DFT results

crystal & case & method & remark & result \\
\hline
amorphous HfO₂ with 6.7 OH/nm² & reaction C6H6N* + H* → aniline at a full inhibitor layer of aniline (bound by aniline + OH* → C6H6N* + H2O; 4.2 per nm²), 1.19 nm² cell & transition-state theory on rev-vdW-DF2//r²SCAN+rVV10 & r2SCAN+rVV10 missed its lab check on layers' densities and losses; a higher saddle may lie on the way; an unconfirmed saddle; one patch of a glass that a learned potential made; other bonds change too; the loss may only thin the layer; with estimated vibrations & lg(r_net / s⁻¹) per site, competing pathways excluded, T = 150 °C 4.3; lg(r_net / s⁻¹) per site, competing pathways excluded, T = 250 °C 6.7; lg(r_net / s⁻¹) per site, competing pathways excluded, T = 350 °C 8.0; lg(r_net / s⁻¹) per site, competing pathways excluded, T = 450 °C 8.8 \\
methylated amorphous SiO₂ with 2.8 Si-CH₃/nm² and 1.4 OH/nm² (model of SiOCH) & reaction Ru(tmm)(CO)3 → Ru(tmm)(CO)2* + CO (Ru(tmm)(CO)3 = tricarbonyl(trimethylenemethane)ruthenium) at a full inhibitor layer of (dimethylamino)dimethyl(octyl)silane (bound by SiMe2(nOct)(NMe2) + H* → SiC10H23* + C2H7N; 0.7 per nm²), 1.45 nm² cell, gas at 10 Pa & transition-state theory on optB88-vdW//r²SCAN+rVV10 & not checked against measurements; one patch of a glass that a learned potential made; the slab may have a lower form; with estimated vibrations & lg(r_net / s⁻¹) per site, competing pathways excluded, T = 150 °C -15.9; lg(r_net / s⁻¹) per site, competing pathways excluded, T = 250 °C -13.0; lg(r_net / s⁻¹) per site, competing pathways excluded, T = 350 °C -11.0 \\
bare Ru(0001) surface & reaction C6H13S* → C6H12 + SH* at a full inhibitor layer of hexanethiol (bound by HexSH → C6H13S* + ½ H2; 5.7 per nm²), 1.57 nm² cell & transition-state theory on r²SCAN+rVV10 & this method missed its lab check on layers' densities and losses; a lower path may exist; other bonds change too; the loss may only thin the layer; with estimated vibrations & lg(r_net / s⁻¹) per site, competing pathways excluded, T = 150 °C -6.5; lg(r_net / s⁻¹) per site, competing pathways excluded, T = 250 °C -2.7; lg(r_net / s⁻¹) per site, competing pathways excluded, T = 350 °C -0.2; lg(r_net / s⁻¹) per site, competing pathways excluded, T = 450 °C 1.7 \\
bare TiN(100) & reaction MoCl5 → MoCl4* + Cl* at a full inhibitor layer of butanal (bound by butanal → C4H7O* + ½ H2; 5.6 per nm²), 1.78 nm² cell, gas at 10 Pa & transition-state theory on r²SCAN+rVV10 & not checked against measurements; each molecule is taken to wait as the bound ion; from a constrained structure, not a true saddle; other bonds change too; the adsorbed precursor is ionized, so this holds only at about one per cell; the inhibitors move aside, over an unknown barrier; the product can fall back, so it assumes a further step that takes 1 s; the top may be a constrained point on the way into the layer; with estimated vibrations & lg(r_net / s⁻¹) per site, competing pathways excluded, T = 250 °C -5.3; lg(r_net / s⁻¹) per site, competing pathways excluded, T = 400 °C -7.0; lg(r_net / s⁻¹) per site, competing pathways excluded, T = 550 °C -8.5 \\
amorphous Si₃N₄ with surface densities of 4.3 NH₂ and 4.3 NH per nm² & reaction Mo(CO)6 → Mo(CO)5* + CO at a full inhibitor layer of butyltrihydroxysilane (bound by Si(nBu)(OH)3 + NH2* → SiC4H11O3* + NH3; 3.4 per nm²), less one molecule per cell,, 1.16 nm² cell, gas at 10 Pa & transition-state theory on HSE06-D3(BJ)//r²SCAN+rVV10 & not checked against measurements; from a constrained structure, not a true saddle; its edge-sharing tetrahedra may be unusually reactive; one patch of a glass that a learned potential made; the reference layer relaxed to a lower form; the slab has a lower form; with estimated vibrations & lg(r_net / s⁻¹) per site, competing pathways excluded, T = 150 °C -10.8; lg(r_net / s⁻¹) per site, competing pathways excluded, T = 250 °C -8.8; lg(r_net / s⁻¹) per site, competing pathways excluded, T = 350 °C -7.4 \\
W(110), with half a layer of O in threefold hollows (2×1) & reaction aniline → C6H6N* + H* (by C-H scission, on the surface's metal atoms), 1.13 nm² cell, gas at 10 Pa & transition-state theory on optB88-vdW//r²SCAN+rVV10 & r2SCAN+rVV10 missed its lab check on sticking probabilities; assumes that the H is carried off & lg(r_net / s⁻¹) per site, competing pathways excluded, T = 150 °C 0.5; lg(r_net / s⁻¹) per site, competing pathways excluded, T = 250 °C 0.6; lg(r_net / s⁻¹) per site, competing pathways excluded, T = 350 °C 0.4; lg(r_net / s⁻¹) per site, competing pathways excluded, T = 450 °C 0.2 \\
Cu₂O(100) with 5.6 bridging OH/nm² (model of native copper oxide) & reaction Ru(EtCp)(NC4H4) → Ru(NC4H4)* + EtCp* (Ru(EtCp)(NC4H4) = (ethylcyclopentadienyl)(pyrrolyl)ruthenium), 1.43 nm² cell, gas at 10 Pa & transition-state theory on HSE06-D3(BJ)//r²SCAN+rVV10 & r2SCAN+rVV10 missed its lab check on sticking probabilities; the product can fall back, so it assumes a further step that takes 1 s; with estimated vibrations & lg(r_net / s⁻¹) per site, competing pathways excluded, T = 150 °C -32.6; lg(r_net / s⁻¹) per site, competing pathways excluded, T = 250 °C -27.9; lg(r_net / s⁻¹) per site, competing pathways excluded, T = 350 °C -25.7; lg(r_net / s⁻¹) per site, competing pathways excluded, T = 450 °C -24.2 \\
bare Mo(110) surface & reaction Mo(NMe2)4 → C8H23MoN4* + H* (by C-H scission; Mo(NMe2)4 = tetrakis(dimethylamido)molybdenum) at a full inhibitor layer of acetic acid (bound by AcOH → C2H3O* + O* + ½ H2; 3.9 per nm²), 1.54 nm² cell, gas at 10 Pa & transition-state theory on r²SCAN+rVV10 & not checked against measurements; a product has no bond to the surface, and might desorb; an unconfirmed saddle; assumes that the H is carried off; the adsorbed precursor is ionized, so this holds only at about one per cell; with estimated vibrations & lg(r_net / s⁻¹) per site, competing pathways excluded, T = 150 °C -5.5; lg(r_net / s⁻¹) per site, competing pathways excluded, T = 250 °C -5.5; lg(r_net / s⁻¹) per site, competing pathways excluded, T = 350 °C -5.4 \\
amorphous Al₂O₃ with 7.2 OH/nm² & reaction O-H* + MoO2Cl2 → O-MoO2Cl* + HCl at a full inhibitor layer of (diethylamino)trimethylsilane (bound by SiMe3(NEt2) + H* → SiC3H9* + C4H11N; 2.7 per nm²), 1.11 nm² cell, gas at 10 Pa & transition-state theory on HSE06-D3(BJ)//r²SCAN+rVV10 & not checked against measurements; one patch of a glass that a learned potential made; the slab has a lower form; with estimated vibrations & lg(r_net / s⁻¹) per site, competing pathways excluded, T = 250 °C -0.9; lg(r_net / s⁻¹) per site, competing pathways excluded, T = 400 °C -1.0; lg(r_net / s⁻¹) per site, competing pathways excluded, T = 550 °C -1.0 \\
amorphous Ta2O5 with 4.7 OH per nm² & reaction [C5H7O2]* + Hf(NMe2)4 → NMe2* + [C5H7O2]Hf(NMe2)3* (Hf(NMe2)4 = tetrakis(dimethylamido)hafnium) at a full inhibitor layer of acetylacetone (enol) (bound by Hacac + OH* → C5H7O2* + H2O; 3.1 per nm²), less one molecule per cell,, 1.27 nm² cell, gas at 10 Pa & transition-state theory on optB88-vdW//r²SCAN+rVV10 & not checked against measurements; from a constrained structure, not a true saddle; one patch of a glass that a learned potential made; other bonds change too; the product can fall back, so it assumes a further step that takes 1 s; the slab has a lower form; with estimated vibrations & lg(r_net / s⁻¹) per site, competing pathways excluded, T = 150 °C 3.2; lg(r_net / s⁻¹) per site, competing pathways excluded, T = 250 °C -0.4; lg(r_net / s⁻¹) per site, competing pathways excluded, T = 350 °C -3.5 \\
hydroxylated monoclinic ZrO2(-111), with 4.5 bridging OH per nm² & reaction Hf(NEtMe)4 → Hf(NEtMe)3* + NEtMe* (with further changes of bonds; Hf(NEtMe)4 = tetrakis(ethylmethylamido)hafnium), 1.33 nm² cell, gas at 10 Pa & transition-state theory on optB88-vdW//r²SCAN+rVV10 & r2SCAN+rVV10 missed its lab check on sticking probabilities; a higher saddle may lie on the way; an upper limit; includes a rearrangement of the surface; no saddle was found; other bonds change too & lg(r_net / s⁻¹) per site, competing pathways excluded, T = 150 °C 4.1; lg(r_net / s⁻¹) per site, competing pathways excluded, T = 250 °C 4.1; lg(r_net / s⁻¹) per site, competing pathways excluded, T = 350 °C 4.0; lg(r_net / s⁻¹) per site, competing pathways excluded, T = 450 °C 4.0 \\
bare Cu(111) surface & reaction HfCl4 → HfCl3* + Cl* at a full inhibitor layer of hexafluoroacetylacetone (enol) (bound by Hhfac → C5HO2F6* + ½ H2; 2.7 per nm²), 1.48 nm² cell, gas at 10 Pa & transition-state theory on r²SCAN+rVV10 & not checked against measurements; from a constrained structure, not a true saddle; the inhibitors move aside, over an unknown barrier; the product can fall back, so it assumes a further step that takes 1 s; the top may be a constrained point on the way into the layer; with estimated vibrations & lg(r_net / s⁻¹) per site, competing pathways excluded, T = 150 °C -2.4; lg(r_net / s⁻¹) per site, competing pathways excluded, T = 250 °C -1.7; lg(r_net / s⁻¹) per site, competing pathways excluded, T = 350 °C -1.7 \\